First-principles data

With r2SCAN+rVV10, we obtain for a surface Ni atom (bonded to 6 Al and 3 Ni, and to W of the adsorbate; 0.3 Å below the adsorbate-free surface's top heavy atom) beside intact adsorbed WF6 on pristine NiAl(110) (adsorption density 1.08 nm⁻²) (remark: partly dissociated, with a bond stretched by over 18%; may be in another magnetic state; at best metastable, as a reacted form is lower) a minimum Ni–Al bond length of 2.28 Å, a maximum Ni–Al bond length of 2.60 Å, a d_min(Ni–Ni) of 2.66 Å, a maximum Ni–Ni bond length of 2.67 Å and a Ni–W(ads) bond length of 2.41 Å.